formula; system; method; remark; minimum incident He ion energy to reach the recoil threshold [eV]; minimum incident Ne ion energy to reach the recoil threshold [eV]; minimum incident Ar ion energy to reach the recoil threshold [eV]; minimum incident Kr ion energy to reach the recoil threshold [eV]; minimum incident Xe ion energy to reach the recoil threshold [eV]; threshold electron energy for knock-on ejection [keV]
initially clean asymmetric-dimer Si(100)-p(2×2) with HCl added to a coverage of 6.8 × 10¹⁴ cm⁻²; recoil ejection of H from the surface, T = 0 K, cell area A = 1.18 nm², outward recoil ⊥ surface, H bound to 1 surface Si, height −1.87 Å relative to the topmost atom; r²SCAN molecular dynamics; "this method missed its lab check on differences between elements' cohesive energies; from the kinematics of one elastic head-on hit from behind, so not a sputtering threshold"; 5.90; 20.9; 39.5; 80.7; 125; 1.74
TiN(111), with a full layer of O in the places of the next N; recoil ejection of N from the surface, PKA: N with 6 N–Ti bonds to the surface, depth from topmost atom: 2.18 Å, direction: outward normal, cell: 0.93 nm², temperature: 0 K; r²SCAN molecular dynamics; "not checked against measurements; it probably has to squeeze past another atom; from the kinematics of one elastic head-on hit from behind, so not a sputtering threshold"; 25.8; 18.4; 23.2; 36.3; 51.2; 103
surface obtained by adding 21.2 F atoms per nm² to bare W(110); recoil ejection of F from the surface, momentum imparted along the outward normal to the topmost atom, F, held to the surface by 1 F-W bond, 0.85 nm² surface cell at 0 K; r²SCAN molecular dynamics; "this method missed its lab check on differences between elements' cohesive energies; from the kinematics of one elastic head-on hit from behind, so not a sputtering threshold"; 11.5; 6.59; 7.54; 10.9; 14.9; 54.1